Simulation summary

BaSr$_{5}$ZrO$_{8}$ [Immm] was studied in HSE06 hybrid DFT, where its energy of mixing from Sr6ZrO8 and Ba6ZrO8 in the Fm-3m structure equals 13.05 meV/atom.